compound	system	functional	remark	result
reaction cyclo[CH(O)CHCHCHCH]* → (Cp)* + O* on Rh(111) precovered with 9.9 O per nm²	surface cell area 1.01 nm²	harmonic transition-state theory on optB88-vdW//rev-vdW-DF2	the same calculation in rev-vdW-DF2 missed its lab check on clean surfaces' barriers; the layer rearranges into a higher form than its reference, and a lower one may exist; the search may have missed a lower arrangement of the layer	base-10 logarithm of the forward reaction rate constant in s⁻¹ at 200 °C 1.5; base-10 logarithm of the forward reaction rate constant in s⁻¹ at 300 °C 3.7; base-10 logarithm of the forward reaction rate constant in s⁻¹ at 400 °C 5.2; log10 of the backward rate constant in site⁻¹ s⁻¹ at 300 °C and unit coverages 1.6
*SiH2N(C(CH3)(NCH3))(CH3) → *Me-amd + *SiH2 over Ni(111)	Me-amd: N,N'-dimethylacetamidinate	harmonic transition-state theory on r2SCAN+rVV10//rev-vdW-DF2	the same calculation in rev-vdW-DF2 missed its lab check on barriers	base-10 logarithm of the forward reaction rate constant in s⁻¹ at 200 °C 9.8; base-10 logarithm of the forward reaction rate constant in s⁻¹ at 300 °C 10.4; base-10 logarithm of the forward reaction rate constant in s⁻¹ at 400 °C 10.8; log10 of the backward rate constant in site⁻¹ s⁻¹ at 300 °C and unit coverages 8.9
acac-release step BHOC(CH3)(CHC(CH3)(O))* ⟶ acac* + BH* at the Mo(321) surface	acac: acetylacetonate	harmonic transition-state theory on optB88-vdW//rev-vdW-DF2	the same calculation in rev-vdW-DF2 missed its lab check on barriers	base-10 logarithm of the forward reaction rate constant in s⁻¹ at 200 °C 8.9; base-10 logarithm of the forward reaction rate constant in s⁻¹ at 300 °C 9.6; base-10 logarithm of the forward reaction rate constant in s⁻¹ at 400 °C 10.1; log10 of the backward rate constant in site⁻¹ s⁻¹ at 300 °C and unit coverages 6.3
reaction Al(N(CH3)2)(MeCp)* → Al(N(CH3)2)* + (MeCp)* on Al/Sc-terminated Al3Sc(111)	-	harmonic transition-state theory on rev-vdW-DF2	this method missed its lab check on barriers; the surface itself rearranges	base-10 logarithm of the forward reaction rate constant in s⁻¹ at 200 °C 9.2; base-10 logarithm of the forward reaction rate constant in s⁻¹ at 300 °C 9.7; base-10 logarithm of the forward reaction rate constant in s⁻¹ at 400 °C 10.2; log10 of the backward rate constant in site⁻¹ s⁻¹ at 300 °C and unit coverages 6.5
reaction Ni(acac)* → Ni* + acac* on Ni/Si-terminated NiSi(111)	acac: acetylacetonate	harmonic transition-state theory on rev-vdW-DF2	this method missed its lab check on barriers; the barrier may be far too high, as the path may not begin at the reactant's lowest pose	base-10 logarithm of the forward reaction rate constant in s⁻¹ at 200 °C 4.7; base-10 logarithm of the forward reaction rate constant in s⁻¹ at 300 °C 6.4; base-10 logarithm of the forward reaction rate constant in s⁻¹ at 400 °C 7.5; log10 of the backward rate constant in site⁻¹ s⁻¹ at 300 °C and unit coverages 3.9
the reaction Ru(CH2CHCH2)2* → Ru(CH2CHCH2)* + CH2CHCH2* on Ru(0001)	-	harmonic transition-state theory on r2SCAN+rVV10//rev-vdW-DF2	the same calculation in rev-vdW-DF2 missed its lab check on barriers; the barrier may be far too high, as the path may not begin at the reactant's lowest pose	base-10 logarithm of the forward reaction rate constant in s⁻¹ at 200 °C 5.5; base-10 logarithm of the forward reaction rate constant in s⁻¹ at 300 °C 6.9; base-10 logarithm of the forward reaction rate constant in s⁻¹ at 400 °C 7.8; log10 of the backward rate constant in site⁻¹ s⁻¹ at 300 °C and unit coverages 5.3
reaction AlH2(iPr-amd)* → AlH2* + iPr-amd* on Al/Co-terminated CoAl(110)	iPr-amd: N,N'-diisopropylacetamidinate	harmonic transition-state theory on rev-vdW-DF2	this method missed its lab check on barriers; only an estimate, as no saddle converged; further bonds break past the saddle	base-10 logarithm of the forward reaction rate constant in s⁻¹ at 200 °C -22.4; base-10 logarithm of the forward reaction rate constant in s⁻¹ at 300 °C -16.1; base-10 logarithm of the forward reaction rate constant in s⁻¹ at 400 °C -11.8; log10 of the backward rate constant in site⁻¹ s⁻¹ at 300 °C and unit coverages -3.9; reactive sticking coefficient at 300 °C (log10) -0.6
reaction SiH* → H* + Si* on Si-terminated C49-TiSi2(021) (axes a < c < b)	-	harmonic transition-state theory on optB88-vdW//rev-vdW-DF2	the same calculation in rev-vdW-DF2 missed its lab check on barriers	base-10 logarithm of the forward reaction rate constant in s⁻¹ at 200 °C 9.2; base-10 logarithm of the forward reaction rate constant in s⁻¹ at 300 °C 9.8; base-10 logarithm of the forward reaction rate constant in s⁻¹ at 400 °C 10.2; log10 of the backward rate constant in site⁻¹ s⁻¹ at 300 °C and unit coverages 9.0